Calculations on Ag3PS4 [Cm] with r²SCAN yield an enthalpy of formation of -0.3 eV atom⁻¹. With r²SCAN, we obtain for barium arsenate chloride apatite an enthalpy of formation of -2.6 eV atom⁻¹. Experiment gives SnS (Pnma) a formation enthalpy of -24.3 kcal/mol, or -0.527 eV/atom (298 K). Calculations on stannous sulfide (SnS) [P63/mmc] with r²SCAN yield an enthalpy of formation of -0.3 eV atom⁻¹. With PBEsol, we obtain for Na2Sr2Tl [I4/mmm] an enthalpy of formation of -0.2 eV atom⁻¹. In experiments on Cs2SO4 (Pnma), the formation enthalpy is -1442.4 kJ/mol (298.15 K, solution calorimetry cycle). With r²SCAN, we obtain for cesium sulphate (Cs2SO4) [Fddd] an enthalpy of formation of -2.0 eV atom⁻¹. Calculations on MgAg2 [Cmcm] with r²SCAN yield an enthalpy of formation of -0.1 eV atom⁻¹. When SbBr3 (orthorhombic) is measured, the formation enthalpy is -259.4 kJ/mol (298 K). With r²SCAN+rVV10, we obtain for antimony(III) bromide (SbBr3) [Cmcm] an enthalpy of formation of -0.6 eV atom⁻¹. Calculations on Nb3Mo2 [I4/mmm] with r²SCAN yield an enthalpy of formation of -0.1 eV atom⁻¹.